First-principles data

When a N-for-P substitution next to a H interstitial in zincblende GaP (charge 0, spin 1/2, about C3v symmetry, nucleus: P with 4 Ga at 2.35 to 2.36 Å, 5.81 Å from the atom with the most spin, mean of 3 alike) is calculated with hybrid DFT (HSE06) (remark: the isotropic part lacks core polarization), the ³¹P A-tensor principal component of least magnitude is 49.6 MHz, the ³¹P principal hyperfine coupling constant (intermediate in magnitude) is 50.5 MHz and the largest-magnitude eigenvalue of A(³¹P) is 67.4 MHz.